Calculated properties

DFT-LDA predicts that Hf4Tl2Sn in Cmmm, orthorhombic (remark: doubtful: it includes the strain energy of another functional's geometry) has a mixing enthalpy with respect to P6/mmm Hf4Tl3 and P6/mmm Hf4Sn3 of -15.09 meV per atom.